Calculated properties

CoNiW2P4 (P-3m1) / rMGGAC (remark: doubtful: the run may have ended in a false, metastable or unconverged electronic or spin state) / density of states within about 0.2 eV of the Fermi level: 0.319 states/eV per atom
monoclinic ZrPtSe<sub>3</sub>Te (Cm), pressure: 1.5 GPa / HSE06+D3(BJ) / density of states within about 0.2 eV of the Fermi level: 0.097 states/eV per atom
Mn3Si (Fm-3m), -0.5% biaxial strain in the (001) plane / DFT-PBEsol (remark: doubtful) / density of states within about 0.2 eV of the Fermi level: 0.999 states/eV per atom / mean Fermi velocity: 1.793 10⁵ m/s / spin polarisation near the Fermi level: 71.95 % / largest spin moment on one atom: 2.213 μB / magnetocrystalline anisotropy (positive for an easy axis): 0.002 meV/atom / magnetocrystalline anisotropy per volume (positive for an easy axis): 0.031 MJ/m³ [measured: unstrained Mn3Si (Heusler type, Fm-3m): ordered moment 0.2 μB (for Mn, Mn II site, approximate)]
ZrTiSSe3 (Pm), +1.5% uniaxial strain along [001], other dimensions held / rev-vdW-DF2 / density of states within about 0.2 eV of the Fermi level: 0.169 states/eV per atom / energy relative to the unstrained cell: 1.597 meV/atom / uniaxial stress, positive in tension: 1.644 GPa
tetragonal ScTiCu<sub>4</sub> (P4/mmm) / DFT (LDA) / density of states within about 0.2 eV of the Fermi level: 0.545 states/eV per atom / largest spin moment on one atom: 0.021 μB
trigonal Bi<sub>2</sub>Au<sub>2</sub>Sn (P3m1) / LAK / density of states within about 0.2 eV of the Fermi level: 0.494 states/eV per atom
monoclinic Ba<sub>4</sub>MgAgSn<sub>4</sub> (Cm), shear strain of +6.75% between the [100] and [010] directions / DFT-PBEsol / density of states within about 0.2 eV of the Fermi level: 0.470 states/eV per atom / energy relative to the unstrained cell: 9.744 meV/atom / shear stress: 1.383 GPa
tetragonal Rh<sub>5</sub>Pd<sub>2</sub>Zn (I4/mmm), in the unit cell of Pt<sub>5</sub>Pd<sub>2</sub>Zn / optPBE-vdW / density of states within about 0.2 eV of the Fermi level: 1.588 states/eV per atom
cubic Mn<sub>2</sub>CoGe (F-43m), pressure: 8 GPa / DFT (r2SCAN) (remark: doubtful) / density of states within about 0.2 eV of the Fermi level: 0.454 states/eV per atom / mean Fermi velocity: 2.657 10⁵ m/s / spin polarisation near the Fermi level: 98.59 % / largest spin moment on one atom: 3.283 μB
LuPb (I41/amd), on the lattice of UPb / PBEsol+SOC / density of states within about 0.2 eV of the Fermi level: 0.340 states/eV per atom
cubic Ir<sub>7</sub>Hg (Fm-3m), under biaxial strain of -1.5% in the (111) plane / DFT (r2SCAN) / density of states within about 0.2 eV of the Fermi level: 0.940 states/eV per atom / energy relative to the unstrained cell: 14.27 meV/atom / mean in-plane stress, positive in tension: -10.57 GPa
tetragonal Sc<sub>3</sub>MnPd<sub>4</sub> (P4/mmm) / DFT-PBEsol / density of states within about 0.2 eV of the Fermi level: 0.821 states/eV per atom / spin polarisation near the Fermi level: -21.16 % / largest spin moment on one atom: 3.173 μB
trigonal InAlNSb (P3m1) / LAK / density of states within about 0.2 eV of the Fermi level: 0.256 states/eV per atom
cubic PtCu<sub>3</sub> (Pm-3m), under biaxial strain of -1% in the (110) plane / DFT-PBEsol / density of states within about 0.2 eV of the Fermi level: 0.483 states/eV per atom / energy relative to the unstrained cell: 2.261 meV/atom / mean in-plane stress, positive in tension: -3.054 GPa
tetragonal Gd<sub>2</sub>NiAl<sub>4</sub>Si<sub>2</sub> (I4/mmm) / DFT-PBEsol / density of states within about 0.2 eV of the Fermi level: 0.399 states/eV per atom / spin polarisation near the Fermi level: -20.70 % / largest spin moment on one atom: 6.801 μB
tetragonal Hf<sub>5</sub>AlRh<sub>4</sub> (P4/mmm), pressure: 1.5 GPa / DFT-PBEsol / density of states within about 0.2 eV of the Fermi level: 0.787 states/eV per atom
GeSnS2Te2 (P-3m1) / DFT-PBEsol (remark: doubtful) / density of states within about 0.2 eV of the Fermi level: 0.542 states/eV per atom
rhombohedral KLiAuAs (R3m) / mBEEF / density of states within about 0.2 eV of the Fermi level: 0.053 states/eV per atom
orthorhombic La<sub>4</sub>PtSe<sub>3</sub> (Cmmm), uniaxially strained by +1% along [010], zero transverse strain / vdW-DF / density of states within about 0.2 eV of the Fermi level: 0.732 states/eV per atom
Pt5Cu (P-62m) / MN12-L / density of states within about 0.2 eV of the Fermi level: 1.487 states/eV per atom
orthorhombic Os<sub>2</sub>Fe<sub>4</sub>GaSn (Amm2), under biaxial strain of +2.4% in the (010) plane / LAK / density of states within about 0.2 eV of the Fermi level: 0.425 states/eV per atom / spin polarisation near the Fermi level: -27.29 % / largest spin moment on one atom: 2.962 μB
hexagonal Zr<sub>2</sub>PbP (P6<sub>3</sub>/mmc), under biaxial strain of -0.5% in the (10-10) plane / vdW-DF3-opt2 (remark: doubtful: the average over energy may be far from the value at the Fermi level itself, and can even change the other way) / density of states within about 0.2 eV of the Fermi level: 0.750 states/eV per atom
tetragonal YFe<sub>2</sub>GeP (I4mm) / DFT (r2SCAN) / density of states within about 0.2 eV of the Fermi level: 0.517 states/eV per atom
hexagonal Mo<sub>4</sub>AlGeC<sub>2</sub> (P-6m2), under biaxial strain of +2.4% in the (10-10) plane / r2SCAN+rVV10 / density of states within about 0.2 eV of the Fermi level: 0.565 states/eV per atom / energy relative to the unstrained cell: 17.98 meV/atom / mean in-plane stress, positive in tension: 8.684 GPa